Computed values

Calculations on NaAgCl2 (P4/mmm) (1 + 1 superlattice) with r²SCAN yield a me* of 0.32 mₑ.

With GGA-PBEsol, we obtain for rock-salt CaSe (Fm-3m) a me* of 0.38 mₑ.

Calculations on MoWS2Te2 (No. 156) with r2SCAN+rVV10 yield a me* of 0.55 mₑ.

With PBE+D3(BJ), we obtain for ZrCl4 (No. 13) (remark: doubtful: the k-points may have missed a band edge, or a crossing of bands) a me* of 3.12 mₑ.

Calculations on Cd2ZnHgS2Se2 (R3m) (1 + 1 superlattice) with AM05 (remark: doubtful: the gap is so narrow that the bands may be inverted) yield a me* of 0.05 mₑ.

Calculations on Li2TaNbO6 (R3) (1 + 1 superlattice) with r²SCAN (remark: doubtful) yield a me* of 1.30 mₑ.

With PBE+D3(BJ), we obtain for orthorhombic SiS2 (Ibam) a me* of 0.91 mₑ.

Calculations on Sr2SeS (No. 129) ((4,4) superlattice) with GGA-PBE (remark: doubtful) yield a me* of 0.42 mₑ.

Calculations on Mg3AsP (No. 156) ((1,1) superlattice) with GGA-PBEsol yield a me* of 0.32 mₑ.

Calculations on Sn2S3Te (No. 5) with r²SCAN yield a me* of 0.35 mₑ.

Calculations on TaYO4 (No. 4) with GGA-PBE yield a me* of 1.61 mₑ.

With GGA-PBE, we obtain for InAlN2 (No. 8) a me* of 0.16 mₑ.

Calculations on Ge2SnSiO8 (No. 1) ((1,1) superlattice) with MS2 yield a me* of 0.50 mₑ.

With GGA-PBEsol, we obtain for InGaAsP (Pmm2) (remark: doubtful: the gap is so narrow that the bands may be inverted) a me* of 0.03 mₑ.

With GLLB-SC, we obtain for AlGaPAs (R3m) a me* of 0.14 mₑ.

With revPBE, we obtain for Zn2MgCdSe2S2 (No. 156) ((2,2) superlattice) a me* of 0.14 mₑ.